Simulation summary

crystal  system  functional  remark  result
amorphous phase of In-Ga-Zn-O with 3:2:1 cation stoichiometry  O atom (neighbours Ga at 1.80 Å (which has 4 O), Ga at 1.89 Å (3 O), Zn at 1.94 Å (4 O); 3.0 Å from the defect) at an O vacancy (charge 0; the missing O was bonded to 1 In, 1 Ga and 1 Zn; nearest metals Zn at 1.5 Å, Ga at 1.7 Å, In at 2.5 Å, In at 3.1 Å and Ga at 3.4 Å), 1 eV line broadening, absolute energy scale set by the measured peak of ZnO  LAK with a full core hole on r2SCAN geometries  not checked against measurements; a learned potential made the glass  cross section at the 1st of 2 maxima in the O K-edge NEXAFS spectrum 1.00 Mb; oxygen K-edge photoabsorption cross section at peak 2 of 2 0.89 Mb
amorphous In-Zn oxide (In:Zn = 1:2)  O atom (neighbours Zn at 1.95 Å (which has 4 O), Zn at 2.03 Å (4 O), Zn at 2.06 Å (4 O), In at 2.18 Å (6 O)), defect-free, quenched sample 6, 1 eV broadening, energy scale calibrated to ZnO's measured peak  LAK with a full core hole on r2SCAN geometries  not checked against measurements; a learned potential made the glass  cross section at the 1st of 3 maxima in the O K-edge NEXAFS spectrum 1.21 Mb; oxygen K-edge photoabsorption cross section at peak 2 of 3 0.82 Mb; σ_abs at the 3rd of 3 O K-edge peaks 0.36 Mb
amorphous InGaZnO4 of low density (5.53 g/cm³)  O atom (neighbours Ga at 1.84 Å (which has 4 O), Zn at 1.98 Å (4 O), Zn at 1.99 Å (4 O), In at 2.28 Å (6 O)), defect-free, quenched sample 8, 1 eV broadening, energy scale calibrated to ZnO's measured peak  r2SCAN with half a core hole  not checked against measurements; a learned potential made the glass  cross section at the 1st of 2 maxima in the O K-edge NEXAFS spectrum 1.11 Mb; oxygen K-edge photoabsorption cross section at peak 2 of 2 1.37 Mb
amorphous phase of In-Ga-Zn-O with 2:1:1 cation stoichiometry  O atom (of a hydroxyl; neighbours In at 2.12 Å (which has 6 O), In at 2.12 Å (6 O); H at 0.966 Å; 0.97 Å from the defect) at interstitial H (charge +1; as a hydroxyl; nearest metals In at 2.5 Å, In at 2.5 Å, Ga at 2.5 Å, Ga at 2.5 Å and In at 2.9 Å), 1 eV line broadening, absolute energy scale set by the measured peak of ZnO  LAK with a full core hole on r2SCAN geometries  not checked against measurements; a learned potential made the glass  cross section at the 1st of 3 maxima in the O K-edge NEXAFS spectrum 1.75 Mb; oxygen K-edge photoabsorption cross section at peak 2 of 3 0.85 Mb; σ_abs at the 3rd of 3 O K-edge peaks 0.88 Mb
amorphous In-Ga oxide (In:Ga = 1:5)  O atom (neighbours Ga at 1.82 Å (which has 4 O), Ga at 1.96 Å (5 O), In at 2.04 Å (5 O)), defect-free, quenched sample 3, 1 eV broadening, energy scale calibrated to ZnO's measured peak  LAK with a full core hole on r2SCAN geometries  not checked against measurements; a learned potential made the glass  cross section at the 1st of 2 maxima in the O K-edge NEXAFS spectrum 0.93 Mb; oxygen K-edge photoabsorption cross section at peak 2 of 2 0.90 Mb
amorphous Ga-Zn mixed oxide with a molar Ga-to-Zn ratio of 1:1  O atom (neighbours Ga at 1.84 Å (which has 5 O), Ga at 1.88 Å (4 O), Zn at 1.96 Å (4 O)), pristine, quenched model 3, 1 eV broadening, energies calibrated against the measured ZnO peak  r2SCAN with a full core hole  not checked against measurements; a learned potential made the glass  cross section at the 1st of 4 maxima in the O K-edge NEXAFS spectrum 0.69 Mb; oxygen K-edge photoabsorption cross section at peak 2 of 4 0.99 Mb; σ_abs at the 3rd of 4 O K-edge peaks 0.75 Mb; maximum cross-section of the 4th of 4 peaks in the O K-edge absorption spectrum 0.36 Mb
amorphous In-Ga mixed oxide with a molar In-to-Ga ratio of 1:2  O atom (neighbours Ga at 1.84 Å (which has 4 O), Ga at 1.88 Å (5 O), In at 2.23 Å (6 O)), 1 eV broadening applied, energies calibrated with the experimental ZnO peak, for defect-free quenched realization 4 after reorganising to a lower-energy structure  r2SCAN with a full core hole  not checked against measurements; a learned potential made the glass  cross section at the 1st of 4 maxima in the O K-edge NEXAFS spectrum 0.95 Mb; oxygen K-edge photoabsorption cross section at peak 2 of 4 1.00 Mb; σ_abs at the 3rd of 4 O K-edge peaks 1.14 Mb; maximum cross-section of the 4th of 4 peaks in the O K-edge absorption spectrum 0.34 Mb
amorphous Ga-Zn oxide (Ga:Zn = 1:5)  O atom (of a hydroxyl; neighbours Zn at 1.97 Å (which has 4 O), Zn at 2.04 Å (4 O), Zn at 2.12 Å (5 O); H at 0.987 Å; 0.99 Å from the defect) at interstitial H (charge +1; as a hydroxyl; nearest metals Zn at 2.4 Å, Zn at 2.4 Å, Zn at 2.5 Å, Zn at 2.5 Å and Zn at 2.7 Å), 1 eV broadening, energy scale calibrated to ZnO's measured peak  LAK with a full core hole on r2SCAN geometries  not checked against measurements; a learned potential made the glass  cross section at the 1st of 2 maxima in the O K-edge NEXAFS spectrum 1.39 Mb; oxygen K-edge photoabsorption cross section at peak 2 of 2 0.43 Mb
amorphous phase of In-Ga-Zn-O with 2:1:3 cation stoichiometry  O atom (neighbours Zn at 1.83 Å (which has 3 O), Zn at 1.96 Å (4 O), Zn at 2.02 Å (4 O), In at 2.40 Å (6 O); 2.82 Å from the defect) at an O vacancy (charge +2; the missing O was bonded to 1 Ga and 3 Zn; nearest metals Zn at 2.2 Å, Ga at 2.2 Å, Zn at 2.2 Å, Zn at 2.6 Å and Ga at 3.2 Å), 1 eV line broadening, absolute energy scale set by the measured peak of ZnO  LAK with a full core hole on r2SCAN geometries  not checked against measurements; a learned potential made the glass; includes a lasting rearrangement of the glass  cross section at the 1st of 6 maxima in the O K-edge NEXAFS spectrum 0.90 Mb; oxygen K-edge photoabsorption cross section at peak 2 of 6 0.88 Mb; σ_abs at the 3rd of 6 O K-edge peaks 0.85 Mb; maximum cross-section of the 4th of 6 peaks in the O K-edge absorption spectrum 0.51 Mb; maximum cross-section of the 5th of 6 peaks in the O K-edge absorption spectrum 0.38 Mb; maximum cross-section of the 6th of 6 peaks in the O K-edge absorption spectrum 0.44 Mb
amorphous phase of In-Ga-Zn-O with 1:2:1 cation stoichiometry  O atom (neighbours Ga at 1.85 Å (which has 5 O), Ga at 1.87 Å (5 O), In at 2.11 Å (6 O)), pristine, quenched model 7, 1 eV broadening, energies calibrated against the measured ZnO peak  r2SCAN with half a core hole  not checked against measurements; a learned potential made the glass  cross section at the 1st of 3 maxima in the O K-edge NEXAFS spectrum 0.83 Mb; oxygen K-edge photoabsorption cross section at peak 2 of 3 1.16 Mb; σ_abs at the 3rd of 3 O K-edge peaks 0.90 Mb
amorphous In-Zn mixed oxide with a molar In-to-Zn ratio of 1:5  O atom (neighbours Zn at 1.93 Å (which has 4 O), Zn at 2.00 Å (4 O), In at 2.10 Å (5 O), Zn at 2.16 Å (5 O); 2.53 Å from the defect) at an O vacancy (charge +2; the missing O was bonded to 3 In and 2 Zn; nearest metals In at 2.5 Å, In at 2.5 Å, Zn at 2.5 Å, In at 2.6 Å and Zn at 2.7 Å), 1 eV line broadening, absolute energy scale set by the measured peak of ZnO  r2SCAN with half a core hole  not checked against measurements; a learned potential made the glass  cross section at the 1st of 2 maxima in the O K-edge NEXAFS spectrum 1.20 Mb; oxygen K-edge photoabsorption cross section at peak 2 of 2 0.40 Mb
amorphous In-Ga-Zn oxide (In:Ga:Zn = 2:3:1)  O atom (neighbours Zn at 2.00 Å (which has 4 O), Ga at 2.05 Å (5 O), In at 2.15 Å (6 O), In at 2.32 Å (6 O)), defect-free, quenched sample 2, 1 eV broadening, energy scale calibrated to ZnO's measured peak  LAK with a full core hole on r2SCAN geometries  not checked against measurements; a learned potential made the glass  cross section at the 1st of 3 maxima in the O K-edge NEXAFS spectrum 1.50 Mb; oxygen K-edge photoabsorption cross section at peak 2 of 3 0.58 Mb; σ_abs at the 3rd of 3 O K-edge peaks 0.44 Mb
amorphous In-Ga-Zn oxide (In:Ga:Zn = 5:1:6)  O atom (of a hydroxyl; neighbours Zn at 2.04 Å (which has 4 O), Zn at 2.22 Å (5 O), In at 2.52 Å (6 O); H at 0.970 Å; 0.97 Å from the defect) at interstitial H (charge +1; as a hydroxyl; nearest metals Zn at 2.4 Å, Ga at 2.6 Å, Zn at 2.6 Å, Zn at 2.7 Å and In at 2.8 Å), 1 eV broadening, energy scale calibrated to ZnO's measured peak  r2SCAN with a full core hole  not checked against measurements; a learned potential made the glass  cross section at the 1st of 2 maxima in the O K-edge NEXAFS spectrum 1.42 Mb; oxygen K-edge photoabsorption cross section at peak 2 of 2 0.59 Mb
amorphous In-Ga-Zn oxide (In:Ga:Zn = 1:4:1)  O atom (neighbours Zn at 1.95 Å (which has 5 O), Zn at 1.97 Å (4 O), Zn at 2.09 Å (4 O), In at 2.12 Å (5 O)), defect-free, quenched sample 4, 1 eV broadening, energy scale calibrated to ZnO's measured peak  r2SCAN with half a core hole  not checked against measurements; a learned potential made the glass  cross section at the 1st of 3 maxima in the O K-edge NEXAFS spectrum 1.03 Mb; oxygen K-edge photoabsorption cross section at peak 2 of 3 0.99 Mb; σ_abs at the 3rd of 3 O K-edge peaks 0.65 Mb
amorphous Ga-Zn mixed oxide with a molar Ga-to-Zn ratio of 2:1  O atom (neighbours Ga at 1.85 Å (which has 4 O), Ga at 1.91 Å (4 O), Zn at 2.07 Å (4 O), Zn at 2.36 Å (5 O)), pristine, quenched model 3, 1 eV broadening, energies calibrated against the measured ZnO peak  r2SCAN with half a core hole  not checked against measurements; a learned potential made the glass  cross section at the 1st of 2 maxima in the O K-edge NEXAFS spectrum 1.41 Mb; oxygen K-edge photoabsorption cross section at peak 2 of 2 0.57 Mb
amorphous In2O3  O atom (of a hydroxyl; neighbours In at 2.12 Å (which has 5 O), In at 2.19 Å (6 O); H at 0.988 Å; 0.99 Å from the defect) at interstitial H (charge +1; as a hydroxyl; nearest metals In at 2.5 Å, In at 2.6 Å, In at 2.7 Å, In at 2.8 Å and In at 3.0 Å), 1 eV broadening, energy scale calibrated to ZnO's measured peak  r2SCAN with a full core hole  not checked against measurements; a learned potential made the glass  cross section at the 1st of 3 maxima in the O K-edge NEXAFS spectrum 0.70 Mb; oxygen K-edge photoabsorption cross section at peak 2 of 3 1.07 Mb; σ_abs at the 3rd of 3 O K-edge peaks 0.93 Mb
amorphous Ga-Zn mixed oxide with a molar Ga-to-Zn ratio of 5:1  O atom (neighbours Ga at 1.80 Å (which has 4 O), Ga at 1.92 Å (6 O), Zn at 1.95 Å (4 O)), pristine, quenched model 7, 1 eV broadening, energies calibrated against the measured ZnO peak  r2SCAN with half a core hole  not checked against measurements; a learned potential made the glass  cross section at the 1st of 2 maxima in the O K-edge NEXAFS spectrum 0.85 Mb; oxygen K-edge photoabsorption cross section at peak 2 of 2 1.27 Mb
amorphous phase of In-Ga-Zn-O with 4:2:3 cation stoichiometry  O atom (neighbours Zn at 1.91 Å (which has 4 O), Zn at 1.94 Å (4 O), In at 2.01 Å (5 O); 3.25 Å from the defect) at an O vacancy (charge +2; the missing O was bonded to 1 In, 1 Ga and 1 Zn; nearest metals Zn at 2.2 Å, In at 2.2 Å, Ga at 2.3 Å, Zn at 3.3 Å and In at 3.4 Å), 1 eV line broadening, absolute energy scale set by the measured peak of ZnO  LAK with a full core hole on r2SCAN geometries  not checked against measurements; a learned potential made the glass  cross section at the 1st of 3 maxima in the O K-edge NEXAFS spectrum 0.78 Mb; oxygen K-edge photoabsorption cross section at peak 2 of 3 0.93 Mb; σ_abs at the 3rd of 3 O K-edge peaks 0.65 Mb
amorphous In-Ga-Zn oxide (In:Ga:Zn = 3:1:1)  O atom (neighbours Ga at 1.89 Å (which has 4 O), Zn at 2.03 Å (4 O), In at 2.23 Å (5 O), In at 2.39 Å (6 O)), defect-free, quenched sample 5, 1 eV broadening, energy scale calibrated to ZnO's measured peak  r2SCAN with a full core hole  not checked against measurements; a learned potential made the glass  cross section at the 1st of 3 maxima in the O K-edge NEXAFS spectrum 0.92 Mb; oxygen K-edge photoabsorption cross section at peak 2 of 3 0.93 Mb; σ_abs at the 3rd of 3 O K-edge peaks 0.82 Mb
amorphous In-Zn oxide (In:Zn = 2:1)  O atom (neighbours In at 2.17 Å (which has 5 O), In at 2.18 Å (4 O), In at 2.26 Å (6 O), In at 2.30 Å (6 O); 3.77 Å from the defect) at an O vacancy (charge 0; the missing O was bonded to 2 In and 1 Zn; nearest metals In at 1.5 Å, In at 1.9 Å, Zn at 2.1 Å, Zn at 3.6 Å and In at 3.6 Å), 1 eV broadening, energy scale calibrated to ZnO's measured peak  r2SCAN with a full core hole  not checked against measurements; a learned potential made the glass; includes a lasting rearrangement of the glass  cross section at the 1st of 2 maxima in the O K-edge NEXAFS spectrum 1.03 Mb; oxygen K-edge photoabsorption cross section at peak 2 of 2 0.81 Mb
amorphous In-Ga mixed oxide with a molar In-to-Ga ratio of 2:1  O atom (neighbours In at 2.09 Å (which has 6 O), In at 2.19 Å (6 O), In at 2.20 Å (6 O), In at 2.30 Å (5 O); 2.88 Å from the defect) at an O vacancy (charge +2; the missing O was bonded to 4 In; nearest metals In at 1.8 Å, In at 2.3 Å, In at 2.5 Å, In at 2.8 Å and Ga at 3.5 Å), 1 eV line broadening, absolute energy scale set by the measured peak of ZnO  r2SCAN with half a core hole  not checked against measurements; a learned potential made the glass; includes a lasting rearrangement of the glass  cross section at the 1st of 4 maxima in the O K-edge NEXAFS spectrum 1.15 Mb; oxygen K-edge photoabsorption cross section at peak 2 of 4 1.13 Mb; σ_abs at the 3rd of 4 O K-edge peaks 0.68 Mb; maximum cross-section of the 4th of 4 peaks in the O K-edge absorption spectrum 0.46 Mb
amorphous Ga-Zn mixed oxide with a molar Ga-to-Zn ratio of 1:2  O atom (neighbours Ga at 1.86 Å (which has 4 O), Ga at 1.94 Å (5 O), Zn at 2.10 Å (4 O)), pristine, quenched model 6, 1 eV broadening, energies calibrated against the measured ZnO peak  LAK with a full core hole on r2SCAN geometries  not checked against measurements; a learned potential made the glass  cross section at the 1st of 2 maxima in the O K-edge NEXAFS spectrum 1.17 Mb; oxygen K-edge photoabsorption cross section at peak 2 of 2 0.43 Mb
Ga2O3 with an amorphous structure  O atom (neighbours Ga at 1.92 Å (which has 4 O), Ga at 2.00 Å (4 O), Ga at 2.01 Å (5 O), Ga at 2.34 Å (5 O); 2.07 Å from the defect) at an O vacancy (charge +2; the missing O was bonded to 3 Ga; nearest metals Ga at 1.7 Å, Ga at 2.1 Å, Ga at 2.8 Å, Ga at 3.1 Å and Ga at 3.6 Å), 1 eV line broadening, absolute energy scale set by the measured peak of ZnO  LAK with a full core hole on r2SCAN geometries  not checked against measurements; a learned potential made the glass; includes a lasting rearrangement of the glass  O K-edge peak absorption cross section (single peak) 1.13 Mb
amorphous phase of In-Ga-Zn-O with 2:2:1 cation stoichiometry  O atom (neighbours Ga at 1.83 Å (which has 4 O), Zn at 1.99 Å (4 O), In at 2.18 Å (6 O)), pristine, quenched model 8, 1 eV broadening, energies calibrated against the measured ZnO peak  r2SCAN with half a core hole  not checked against measurements; a learned potential made the glass  cross section at the 1st of 2 maxima in the O K-edge NEXAFS spectrum 0.95 Mb; oxygen K-edge photoabsorption cross section at peak 2 of 2 1.12 Mb